Computed values

Task: estimate the r2SCAN+rVV10 result for Ce2PbRb3S6 (C2/m, monoclinic).
Answer: magnitude of the spin contribution to the cerium magnetic moment in the presence of SOC 0.54 Bohr magnetons

Q: What does r²SCAN give for HfMnZn17 (R3m, rhombohedral)?
A: The magnitude of the spin contribution to the manganese magnetic moment in the presence of SOC is 4.20 Bohr magnetons and the total spin magnetic moment with spin-orbit coupling is 4.26 μB per formula unit.

Task: estimate the r2SCAN+U+rVV10 result for Cl6MnPbTl (P1, triclinic).
Answer: magnitude of the spin contribution to the manganese magnetic moment in the presence of SOC 3.75 Bohr magnetons and total spin magnetic moment with spin-orbit coupling 4.00 μB per formula unit

Q: What does r2SCAN+rVV10 give for C18H12O14Yb2 (P-1)?
A: The magnitude of the spin contribution to the ytterbium magnetic moment in the presence of SOC is 0.86 Bohr magnetons.

Q: What does r²SCAN give for HfN4Pu2U (P2/m, monoclinic)?
A: The magnitude of the spin contribution to the uranium magnetic moment in the presence of SOC is 0.39 Bohr magnetons and the total spin magnetic moment with spin-orbit coupling is 9.59 μB per formula unit.

Q: What does r²SCAN give for Rb3OsO4(OH)2 (P21/m)?
A: The magnitude of the spin contribution to the osmium magnetic moment in the presence of SOC is 0.34 Bohr magnetons and the total spin magnetic moment with spin-orbit coupling is 0.97 μB per formula unit.

Task: estimate the r²SCAN result for Co2PtV2 (P4/mbm, tetragonal).
Answer: magnitude of the spin contribution to the cobalt magnetic moment in the presence of SOC 0.69 Bohr magnetons

Q: What does r²SCAN give for CuGa2PtTi2 (P-6m2, hexagonal)?
A: The magnitude of the spin contribution to the titanium magnetic moment in the presence of SOC is 0.63 Bohr magnetons and the total spin magnetic moment with spin-orbit coupling is 1.65 μB per formula unit.

Task: estimate the r²SCAN result for MnPd8Ta2 (C2/m, monoclinic).
Answer: magnitude of the spin contribution to the manganese magnetic moment in the presence of SOC 4.22 Bohr magnetons

Q: What does r2SCAN+rVV10 give for Cl6RhTl2 (R-3, rhombohedral)?
A: The magnitude of the spin contribution to the rhodium magnetic moment in the presence of SOC is 0.31 Bohr magnetons and the total spin magnetic moment with spin-orbit coupling is 0.79 μB per formula unit.

Task: estimate the r2SCAN+U result for CrLi4O6Os (C2, monoclinic).
Answer: magnitude of the spin contribution to the chromium magnetic moment in the presence of SOC 2.39 Bohr magnetons and magnitude of the spin contribution to the osmium magnetic moment in the presence of SOC 1.32 Bohr magnetons

Task: estimate the r2SCAN+U result for K3O4Pu (Cmmm, orthorhombic).
Answer: magnitude of the spin contribution to the plutonium magnetic moment in the presence of SOC 2.52 Bohr magnetons

Q: What does r2SCAN+rVV10 give for As6Pa2Rb3U (C2/m, monoclinic)?
A: The magnitude of the spin contribution to the uranium magnetic moment in the presence of SOC is 1.40 Bohr magnetons and the total spin magnetic moment with spin-orbit coupling is 0.94 μB per formula unit.

Q: What does r²SCAN give for Mn2Pt5Sn (Pbam)?
A: The magnitude of the spin contribution to the manganese magnetic moment in the presence of SOC is 4.16 Bohr magnetons.

Task: estimate the r²SCAN result for Ni2Pt (Pnma).
Answer: magnitude of the spin contribution to the nickel magnetic moment in the presence of SOC 0.92 Bohr magnetons, magnitude of the spin contribution to the platinum magnetic moment in the presence of SOC 0.37 Bohr magnetons and total spin magnetic moment with spin-orbit coupling 2.05 μB per formula unit

Q: What does r²SCAN give for Co2HfSi (Cmcm)?
A: The magnitude of the spin contribution to the cobalt magnetic moment in the presence of SOC is 1.24 Bohr magnetons.

Task: estimate the r²SCAN result for Al4Co2NiPt (R-3m, rhombohedral).
Answer: magnitude of the spin contribution to the cobalt magnetic moment in the presence of SOC 1.20 Bohr magnetons, magnitude of the spin contribution to the nickel magnetic moment in the presence of SOC 0.37 Bohr magnetons and total spin magnetic moment with spin-orbit coupling 2.52 μB per formula unit

Q: What does r2SCAN+rVV10 give for MnTe2Zn (P-4m2, tetragonal)?
A: The magnitude of the spin contribution to the manganese magnetic moment in the presence of SOC is 4.30 Bohr magnetons.

Q: What does r²SCAN give for CoCr2Te4 (C2/m, monoclinic)?
A: The magnitude of the spin contribution to the cobalt magnetic moment in the presence of SOC is 1.55 Bohr magnetons, the magnitude of the spin contribution to the chromium magnetic moment in the presence of SOC is 3.22 Bohr magnetons, the magnitude of the spin contribution to the tellurium magnetic moment in the presence of SOC is 0.16 Bohr magnetons and the total spin magnetic moment with spin-orbit coupling is 7.52 μB per formula unit.

Task: estimate the r2SCAN+U result for Sr2ScWO6 (P21/c).
Answer: magnitude of the spin contribution to the tungsten magnetic moment in the presence of SOC 0.40 Bohr magnetons

Task: estimate the r2SCAN+rVV10 result for K2Np2PuSe6 (C2/m).
Answer: magnitude of the spin contribution to the neptunium magnetic moment in the presence of SOC 3.36 Bohr magnetons, magnitude of the spin contribution to the plutonium magnetic moment in the presence of SOC 4.46 Bohr magnetons and total spin magnetic moment with spin-orbit coupling 11.60 μB per formula unit

Q: What does r²SCAN give for Ta2V4C3S3 (C2/c)?
A: The magnitude of the spin contribution to the vanadium magnetic moment in the presence of SOC is 1.11 Bohr magnetons.

Q: What does r2SCAN+U give for Sr2Mn2CmO7 (I4mm, tetragonal)?
A: The magnitude of the spin contribution to the manganese magnetic moment in the presence of SOC is 3.07 Bohr magnetons, the Cm spin moment magnitude (with SOC) is 6.17 Bohr magnetons and the total spin magnetic moment with spin-orbit coupling is 0.17 μB per formula unit.

Q: What does r²SCAN give for In5Ir6Mn (Cmmm, orthorhombic)?
A: The magnitude of the spin contribution to the manganese magnetic moment in the presence of SOC is 4.05 Bohr magnetons, the magnitude of the spin contribution to the iridium magnetic moment in the presence of SOC is 0.11 Bohr magnetons and the total spin magnetic moment with spin-orbit coupling is 4.69 μB per formula unit.